First-principles data

formula	symmetry	case	method	result
K2S3Zr	Cmc21	-	PBEsol's harmonic phonons, and in part a learned potential's expansion of a structure that it relaxed and DFT didn't	zero-point shift of the gap -185 meV; shift of the gap at 300 K from the static crystal's -304 meV; change of the gap with temperature near 300 K -0.624 meV/K
L12 Fe3Ni	-	-	r2SCAN meta-GGA	net magnetic moment 2.3 μB/atom
CuGe2P3	Cc	-	r2SCAN meta-GGA	formation energy -0.1 eV/atom
BaPdS2	Cmcm	temperature: 300	Boltzmann equation in PET-MAD, on a structure that the potential relaxed and DFT didn't	mean lattice thermal conductivity at 300 K by the Boltzmann equation in a learned potential 2.30 W/(m K); lattice thermal conductivity in its best direction at 300 K by the Boltzmann equation in a learned potential 3.28 W/(m K); lattice thermal conductivity in its worst direction at 300 K by the Boltzmann equation in a learned potential 1.66 W/(m K); ratio of the best direction's lattice thermal conductivity to the worst's at 300 K by the Boltzmann equation in a learned potential 1.98; mean lattice thermal conductivity with one isotope of each element at 300 K by the Boltzmann equation in a learned potential 2.33 W/(m K); mean width of the phonons, as a share of their frequency, at 300 K by the Boltzmann equation in a learned potential 2.4 %
AlInZnZr	P4/mmm	-	r2SCAN meta-GGA	net magnetic moment 0.0 μB/atom
C2Si2Y3	Cmmm	-	r2SCAN meta-GGA	share of sunlight that a flat surface absorbs 54 %; plasmonic quality −ε1/ε2 at 633 nm 0.00; reflectance at 633 nm 43 %; transmittance of daylight through a film 10 nm thick 35 %; contrast of the reflectance between polarisations at 633 nm 5 points
Na2AgBi	Cmcm	-	r2SCAN meta-GGA	electronic permittivity 12.84
Er2O7Si2	C2/m	-	PBEsol, Reuss's bound at 300 K	Reuss bulk modulus at 300 K by PBEsol 147 GPa
CaZn2O3	R3m	-	HSE06 hybrid DFT	formation energy -1.9 eV/atom
F3MoO3Rb3	R3	-	DD-r2SCANH with spin-orbit coupling	excess of the least direct gap over the band gap by DD-r2SCANH 0.00 eV
FO2PbSc	P4mm	-	r2SCAN meta-GGA	density 6.90 g/cm³; energy above competing phases 29 meV/atom; cohesive energy 5.60 eV/atom
O13Rb2Ti6	C2/m	-	HSE06 hybrid DFT	computed band gap 4.4 eV